PET-MAD-S 1.6 (machine-learned potential) gives Mg$_3$PtGa$_3$Ge$_2$ (magnesium platinum gallium germanide) (P-62m, hexagonal) a B$_0$ of 71 GPa. r²SCAN+D3(BJ) predicts that C20H28Cl2O4 (P21/c) has a B$_0$ of 11 GPa. DFT-HSE06 predicts that the Cu-Ir-Ni-Al compound CuIrNiAl (Pmmm, orthorhombic) has a B$_0$ of 209 GPa. DFT-HSE06 gives the Zr-Au-In compound Zr$_4$AuIn$_3$ (P4/mmm, tetragonal) a B$_0$ of 109 GPa.